DFT-PBEsol run on CoAlGe (space group P4/nmm, no. 129), biaxial ε∥ = +1%, (110) plane (remark: without LO-TO splitting) finished: top optical phonon = 348 cm-1
DFT-PBEsol run on Cd2Mg4S5Se (space group R3m, no. 160) (remark: without LO-TO splitting) finished: top optical phonon = 387 cm-1